Simulation summary

compound; symmetry; case; method; remark; ideal compressive strength (estimated at the r2SCAN peak strain) [GPa]
cadmium(II) telluride; F-43m, cubic; in compression along [110], other stresses relaxed; HSE06 on r2SCAN geometries; "not checked against measurements; in r2SCAN an instability sets in before the peak"; 14.3